Computed values

| Crystal | Symmetry | Method | Volume per atom [Å³/atom] |
|---|---|---|---|
| B1 barium oxide | - | rigid-ion Morse (force field) | 20.8 |
| rhombohedral MgZnScAl₃O₈ | #160 | SevenNet-l3i5 (machine-learned potential) | 10.4 |
| WMo3 | C2/m | GGA-PBEsol | 15.4 |
| monoclinic MoSeTe | #6 | LDA | 22.6 |